Calculations on Zn3STe2 (C222) (P2 order) with PET-OMat-S (machine-learned potential) yield an average volume per atom of 24 Å^3/atom.

With CHGNet 0.3.0 (machine-learned potential), we obtain for Cu1 Mn4 Pt3 (No. 139) (under 15 GPa pressure) an average volume per atom of 13 Å^3/atom.